Computed values

Sc4InGaO (Cmcm) by r2SCAN => minimum scandium–oxygen bond distance d_min 2.13 angstrom, minimum scandium–gallium bond distance d_min 2.91 angstrom, minimum scandium–indium bond distance d_min 2.95 angstrom
LaGd3O4Cl4 (Amm2, no. 38) by r2SCAN => occupation n_4f per Gd atom 7.1, mean energy of the filled gadolinium 4f states measured from the valence band edge -2.44 eV, occupation n_2p per O atom 4.8, mean energy of the filled oxygen 2p states measured from the valence band edge -1.36 eV, occupation n_3p per Cl atom 5.5, mean energy of the filled chlorine 3p states measured from the valence band edge -1.92 eV